DFT results

Within v2-sregTM, CoRh2Al2 (I4/mmm) is found to have a density of states within about 0.2 eV of the Fermi level of 1.211 states/eV per atom, a spin polarisation near the Fermi level of -68.70 % and a largest spin moment on one atom of 1.994 μB. Si₄TaZr₅ (P4/m) (under biaxial strain of +2.4% in the (001) plane, other dimensions fixed) was studied in r²SCAN, where its density of states within about 0.2 eV of the Fermi level equals 0.632 states/eV per atom, its energy relative to the unstrained cell equals 23.19 meV/atom and its mean in-plane stress, positive in tension equals 8.096 GPa. Within GGA-PBEsol, Ba₃Pb₂Sn₂Zn₂ (Cm) is found to have a density of states within about 0.2 eV of the Fermi level of 0.285 states/eV per atom. Cr₇Ge (Pm3̄) was studied in GGA-PBEsol, where its density of states within about 0.2 eV of the Fermi level equals 0.938 states/eV per atom. Within DFT-LDA, PtCu3Al6 (P3m1) is found to have a density of states within about 0.2 eV of the Fermi level of 0.292 states/eV per atom. Within mBEEF, gadolinium trihydride (GdH₃) (P6₃/mmc) (biaxially strained by +1% in the (0001) plane) is found to have a density of states within about 0.2 eV of the Fermi level of 0.017 states/eV per atom, a largest spin moment on one atom of 6.847 μB, an energy relative to the unstrained cell of 1.171 meV/atom and a mean in-plane stress, positive in tension of 2.139 GPa. Within r²SCAN, HfMn₂Zn₃ (P4/mmm) (in the HfTi₂Zn₃ lattice) is found to have a density of states within about 0.2 eV of the Fermi level of 0.567 states/eV per atom, a spin polarisation near the Fermi level of -20.05 %, a shear modulus (Hill average) of 39.62 GPa, a Young's modulus (Hill average) of 102.4 GPa, an elastic constant C11 of 102.9 GPa and an elastic constant C12 of 79.67 GPa. Within r2SCAN+SOC, Pd3Ag2 (P4/mmm) (+1% biaxial strain in the (001) plane) is found to have a density of states within about 0.2 eV of the Fermi level of 0.751 states/eV per atom. AlCo₂Cu₂Ir (Imm2) was studied in HSE, where its density of states within about 0.2 eV of the Fermi level equals 0.278 states/eV per atom, its spin polarisation near the Fermi level equals -10.70 % and its largest spin moment on one atom equals 2.214 μB. Zr3Pd2Si4 (C2/m) was studied in r²SCAN, where its density of states within about 0.2 eV of the Fermi level equals 0.363 states/eV per atom. Within MN15-L, C₄Ge₃Si₃ (R3m) is found to have a density of states within about 0.2 eV of the Fermi level of 0.206 states/eV per atom. Within r²SCAN, Au₃CaNi₂ (P6/mmm) (remark: doubtful: the cells may be in different spin or electronic states, so their differences needn't come from the stated change) is found to have a density of states within about 0.2 eV of the Fermi level of 0.496 states/eV per atom. Within r²SCAN, Co₃IrTaW (R3m) is found to have a density of states within about 0.2 eV of the Fermi level of 1.131 states/eV per atom. Al₄Ni₂Rh (R3̄m) (in the Ir₂RhAl₄ lattice) was studied in r²SCAN, where its density of states within about 0.2 eV of the Fermi level equals 0.242 states/eV per atom. Within r²SCAN, In3Al2N4Sb (R3m) (at 4.5 GPa) is found to have a density of states within about 0.2 eV of the Fermi level of 0.127 states/eV per atom. Nb₃Ru (Cmcm) (under biaxial strain of +3% in the (001) plane, other dimensions fixed) was studied in WC, where its density of states within about 0.2 eV of the Fermi level equals 0.639 states/eV per atom. CuPd₂Sn (Fm3̄m) (in the Ni₂CuSn lattice) was studied in AM05, where its density of states within about 0.2 eV of the Fermi level equals 0.324 states/eV per atom and its mean Fermi velocity equals 10.34 10⁵ m/s. Within LAK, TiNi3 (Pmmn) (remark: doubtful: the average over energy may be far from the value at the Fermi level itself, and can even change the other way) is found to have a density of states within about 0.2 eV of the Fermi level of 0.457 states/eV per atom. Within mBEEF, Sn3Si6C (Imm2) (+0.5% biaxial strain in the (001) plane) (remark: doubtful: the k-mesh, or the interpolation on it, may be too coarse) is found to have a density of states within about 0.2 eV of the Fermi level of 0.134 states/eV per atom. Within BEEF-vdW, NiAs-type IrSn (biaxially strained by +0.75% in the (112̄0) plane) is found to have a density of states within about 0.2 eV of the Fermi level of 0.410 states/eV per atom, a mean Fermi velocity of 7.396 10⁵ m/s, an energy relative to the unstrained cell of 1.387 meV/atom and a mean in-plane stress, positive in tension of 1.429 GPa. Within HLE17, AsSc₄Se₃ (Cmmm) (uniaxial strain ε = +3% along [010]) is found to have a density of states within about 0.2 eV of the Fermi level of 0.655 states/eV per atom. AsIn₂P (P4/mmm) (under +1.5% shear between [001] and [110]) was studied in BEEF-vdW, where its density of states within about 0.2 eV of the Fermi level equals 0.632 states/eV per atom. Within r²SCAN, Hf5Cd4Al (P4/mmm) (+1% biaxial strain in the (001) plane) is found to have a density of states within about 0.2 eV of the Fermi level of 0.839 states/eV per atom and a mean in-plane stress, positive in tension of 0.905 GPa. tetragonal cesium superoxide (under biaxial strain of +2.4% in the (001) plane, other dimensions fixed) was studied in LAK (remark: doubtful: the average over energy may be far from the value at the Fermi level itself, and can even change the other way), where its density of states within about 0.2 eV of the Fermi level equals 2.313 states/eV per atom. Within GGA-PBEsol, Ru3CoAgAl4 (Fmm2) (+3.6% biaxial strain in the (001) plane) (remark: doubtful: the average over energy may be far from the value at the Fermi level itself, and can even change the other way) is found to have a density of states within about 0.2 eV of the Fermi level of 0.791 states/eV per atom. Within WC, BaO₆RhTe (P312) (remark: doubtful: the average over energy may be far from the value at the Fermi level itself, and can even change the other way) is found to have a density of states within about 0.2 eV of the Fermi level of 0.552 states/eV per atom. Within GGA-PBEsol, L12 FeNi₃ (biaxially strained by +1.5% in the (111) plane) is found to have a density of states within about 0.2 eV of the Fermi level of 0.738 states/eV per atom, a mean Fermi velocity of 3.184 10⁵ m/s, a spin polarisation near the Fermi level of -59.46 %, a largest spin moment on one atom of 2.855 μB, an energy relative to the unstrained cell of 6.758 meV/atom and a mean in-plane stress, positive in tension of 6.503 GPa. Experiment gives unstrained FeNi3 (Pm-3m) an ordered moment of 3 μB (for Fe, ordered alloy, approximate value, neutron scattering). Within BEEF-vdW, Co₅Ru₃ (Pmm2) is found to have a density of states within about 0.2 eV of the Fermi level of 1.149 states/eV per atom, a spin polarisation near the Fermi level of 4.71 % and a largest spin moment on one atom of 1.608 μB. Within DFT-LDA, AlMo₂Ti₃ (P4/mmm) (external pressure of 12 GPa) is found to have a density of states within about 0.2 eV of the Fermi level of 0.984 states/eV per atom. Within HLE17, Fe2PtAl3 (P4/mmm) is found to have a density of states within about 0.2 eV of the Fermi level of 0.705 states/eV per atom, a spin polarisation near the Fermi level of -50.38 % and a largest spin moment on one atom of 1.932 μB. Within HISS, DyLi2Pb (Fm-3m) (remark: doubtful: the run may have ended in a false, metastable or unconverged electronic or spin state) is found to have a density of states within about 0.2 eV of the Fermi level of 2.186 states/eV per atom, a spin polarisation near the Fermi level of -86.54 % and a largest spin moment on one atom of 4.599 μB. Within LDA (VWN), Br₃HgK (Pm3̄m) is found to have a density of states within about 0.2 eV of the Fermi level of 0.185 states/eV per atom.